clean NiAl(110) with adsorbed SiCl4 (not dissociated, surface concentration 1.08E14 cm-2) was studied in r²SCAN+rVV10 (remark: at best metastable, as a reacted form is lower in r2SCAN+rVV10), where its net Bader charge on the adsorbate equals -0.05 e and its work function change on adsorption equals -0.19 eV. Within HSE06-D3(BJ) on r²SCAN+rVV10 geometries, an antiparallel bilayer of PtSe2 on HfSe2 midway between AbC AcB and AbC BaC stacking (stacking sequence read from the bottom up, capital letters denote anions, lattice-matched by strain) (remark: not checked against measurements) is found to have an electrostatic potential step (vacuum above minus below) of -58.8 mV. Within PBE0-D3(BJ)//ωB97X-D3(BJ), the unimolecular decomposition of PO2F(g) to POF(g) and O(g) (remark: not checked against measurements) is found to have a bond dissociation energy at 0 K of 4.67 eV. The initial uptake of MoOCl4 after the inhibitor acetylacetone (enol) (100 Pa; a layer with a one-molecule gap in each cell wherever it stays) on bare TiN(100) surface versus an amorphous SiO2 surface with 4.1 OH per nm² (P_prec = 10 Pa) was studied in transition-state theory on optB88-vdW//r²SCAN+rVV10 (no better than guessing on published processes) (remark: r2SCAN+rVV10 missed its lab check on sticking probabilities; first steps on ideal surfaces, not a film's selectivity; one patch of a glass that a learned potential made; the limits are for a further step that takes 1 s or no time; the slab has a lower form; this approach missed its lab check on selectivity; uptake on TiN(100) may be too high), where its lower limit of log10 of the uptake rate on TiN(100) over that on SiO2 (550 °C) equals 0.1 and its upper limit of log10 of the uptake rate on TiN(100) over that on SiO2 (550 °C) equals 2.4.